Calculated properties

Crystal & Case & Functional & Remark & Result \\
\hline
amorphous In-Ga-Zn-O (In:Ga:Zn = 2:1:2) & O atom (bonded to 3 In and 1 Zn; 3.34 Å from the defect) at interstitial H (charge +1; as a hydroxyl; nearest metals Zn at 2.5 Å, In at 2.7 Å, Zn at 2.7 Å, In at 2.8 Å and In at 3.5 Å) & r²SCAN & such values missed their lab check; a learned potential made the glass; includes a lasting rearrangement of the glass & nuclear quadrupole coupling constant C_Q of ¹⁷O -2.27 MHz; electric field gradient asymmetry parameter 0.57 \\
tetragonal HfO$_2$:Sc,P (P42/nmc, 6.25% Sc and 6.25% P relative to all cations) & zero pressure, one Hf$_{28}$Sc$_2$P$_2$O$_{64}$ SQS & r²SCAN+rVV10 & the tetragonal cell is distorted, and is tetragonal only on average; the cell is held, and may deform if free & average dynamical charge of Sc, Born (transverse) 3.97 e; average dynamical charge of Hf, Born (transverse) 5.21 e; average dynamical charge of P, Born (transverse) 4.07 e; average dynamical charge of O, Born (transverse) -2.53 e \\